monoclinic N4 S1 Sb2 Se3 (space group Cm) by HSE06+D3(BJ) → formation energy -0.06 eV/atom
NbVRuC (space group P-6m2) by PET-OMAD-S (machine-learned potential) → formation energy -0.37 eV/atom
monoclinic Bi1 In6 Sb2 Se1 Te2 (space group C2/m) by r²SCAN → formation energy -0.26 eV/atom
tetragonal As1 La1 N1 Pt1 (space group P4/nmm) by r2SCAN+SOC (remark: doubtful: it includes the strain energy of another functional's geometry) → formation energy -0.87 eV/atom
tetragonal Ge2 Ta1 Ti2 Zr1 (space group P4mm) by LAK (remark: doubtful: it includes the strain energy of another functional's geometry) → formation energy -0.55 eV/atom
trigonal Al4 Cl4 S1 Se3 (space group P3m1) by rVV10 → formation energy -1.30 eV/atom
orthorhombic Hg5 S4 Se1 (space group Imm2) by N12 (remark: doubtful: it includes the strain energy of another functional's geometry) → formation energy -0.10 eV/atom
cubic Co2 In1 Sc1 (space group Fm$\bar{3}$m) by SevenNet-l3i5 (machine-learned potential) → formation energy -0.28 eV/atom
Ge5Si2C (space group P3m1) by LAK → formation energy 0.32 eV/atom
Al5P2As3 (space group C2) by LDA (remark: doubtful: it includes the strain energy of another functional's geometry) → formation energy -0.52 eV/atom
tetragonal Co1 Hf1 P2 Ru1 (space group I$\bar{4}$m2) by r²SCAN → formation energy -0.79 eV/atom
hexagonal Ba2 Ga1 Si1 Zn2 (space group P$\bar{6}$m2) by mBEEF (remark: doubtful: it includes the strain energy of another functional's geometry) → formation energy -0.37 eV/atom